First-principles data

α-SiO2 (quartz) (10-10) with 7.6 vicinal Si–OH per nm², etch step (*O)SiF3 + HF(g) → *OH + SiF4(g) (HF breaking the last Si-O back bond; once the site has reacted with 2 HF), A_cell = 1.31 nm²
functional: HSE06-D3(BJ)//r2SCAN+rVV10
remark: r2SCAN+rVV10 missed its lab check on barriers
activation barrier relative to the adsorbed reactants: 1.34 eV
transition-state energy relative to the separated reactants: 0.78 eV
reverse barrier height measured from the adsorbed product state: 1.25 eV

Si(100)-(2×1):Br with one Br on each dimer atom, etch step (*Si)2SiBr2 + Br2(g) → (*Si)SiBr3 + *SiBr (Br2 breaking the Si-Si back bond; once the site has reacted with 1 Br2), 1.18 nm² slab cell
functional: RPBE//r2SCAN+rVV10
remark: r2SCAN+rVV10 missed its lab check on barriers; a higher saddle may lie on the way; a lower path may exist; includes the strain of a crowded layer; one ligand starts as a bridge to another atom; other bonds change too; the saddle covers only a later part of the step
activation barrier relative to the adsorbed state: 2.12 eV
transition-state energy relative to the separated reactants: 2.24 eV
largest cumulative energy rise between any state and a later one on the reaction pathway: 2.24 eV

(0001) face of beta-Si3N4 bearing 6.0 chlorine atoms and 6.0 NH groups per square nanometer, etch step (*N)2(*NH)SiCl + HF(g) → (*N)(*NH)SiClF + *NH (HF breaking the Si-N back bond (to *N)), A_cell = 1.50 nm²
functional: HSE06-D3(BJ)//r2SCAN+rVV10 with a CCSD(T) cluster correction
remark: r2SCAN+rVV10 missed its lab check on barriers; a higher saddle may lie on the way
activation barrier relative to the adsorbed reactants: 1.95 eV
transition-state energy relative to the separated reactants: 1.81 eV
back-reaction barrier: 1.60 eV